Formula, Space group, System, Theory, Ionisation energy [eV]
BaSrTe2, R-3m, "(11-20) surface, 9.6 Å film", DFT-PBEsol, 4.15
(100) Ga5As2Sb3 surface, I-4m2, 4.2 Å thick film, HSEsol, 5.15
Cd4ZnTe5, I-4, "(100) surface, 15.2 Å film", N12-SX, 5.43
Ba2MgAl2As4, C2/m, "(010) surface, 4.0 Å film", HSE12, 4.07
Li3NbO4, I4/mmm, "(100) surface, 10.2 Å film", DFT-HSE06, 7.20
Sr4CaS5, I4/mmm, "(100) surface, 6.3 Å film", optB88-vdW, 3.88
Cu2CrS4, I-42m, "two-dimensional (2D) nanosheet, 2 layers thick", optB88-vdW, 5.54
(100) PoGa2Se4 surface, I4/m, 7.5 Å thick film, DFT (LDA), 5.66